{"formula": "Cu2HgSiTe2Se2(20-1) slab", "sg": "C2", "xc": "r2SCAN+rVV10", "specific surface energy [J/m2]": 0.5}
{"formula": "Ir2ZnAl(001) slab", "sg": "P4/mmm", "xc": "r²SCAN", "specific surface energy [J/m2]": 2.4}
{"formula": "Li2CdSiO4(120) slab", "sg": "Pmn2_1", "xc": "r²SCAN", "specific surface energy [J/m2]": 0.8}
{"formula": "Y2Zr3Si4", "sg": "P41212", "case": "(211) surface", "xc": "r2SCAN+rVV10", "specific surface energy [J/m2]": 2.0}
{"formula": "Cu2As(001) slab", "sg": "P4/nmm", "xc": "r²SCAN", "specific surface energy [J/m2]": 0.7}
{"formula": "Ruddlesden-Popper Ba2ZrS4(100) slab", "xc": "r2SCAN+rVV10", "specific surface energy [J/m2]": 0.6}
{"formula": "La2MgO4", "sg": "Cmce", "case": "(010) surface", "xc": "r²SCAN", "specific surface energy [J/m2]": 1.1}
{"formula": "ordered Mg0.2Hg0.8O(10-11) slab", "sg": "P3m1", "xc": "r2SCAN+rVV10", "remark": "perhaps lowered by a distortion", "specific surface energy [J/m2]": 0.8}
{"formula": "Th2Tl(112) slab", "sg": "I4/mcm", "xc": "r²SCAN", "specific surface energy [J/m2]": 1.1}
{"formula": "Co4Be3Ge(100) slab", "sg": "P4/mmm", "case": "spin polarisation off", "xc": "r2SCAN+rVV10", "specific surface energy [J/m2]": 3.0}
{"formula": "Mg8CdBe7Te16(114) slab", "sg": "I-4", "xc": "r²SCAN", "specific surface energy [J/m2]": 0.4}
{"formula": "LuPt2Si(201) slab", "sg": "Pnma", "xc": "r²SCAN", "specific surface energy [J/m2]": 1.6}
{"formula": "Cr3Ni12Zn(113) slab", "sg": "P4/mmm", "xc": "GGA-PBEsol", "specific surface energy [J/m2]": 2.5}
{"formula": "Sc6S5(10-1) slab", "sg": "C2/m", "xc": "r2SCAN+rVV10", "specific surface energy [J/m2]": 0.9}
{"formula": "Rh5InGa4", "sg": "P4/mmm", "case": "(001) surface", "xc": "r²SCAN", "specific surface energy [J/m2]": 1.3}
{"formula": "scandium orthoborate (ScBO3)", "sg": "C2/c", "case": "(30-1) facet", "xc": "r²SCAN", "specific surface energy [J/m2]": 0.9}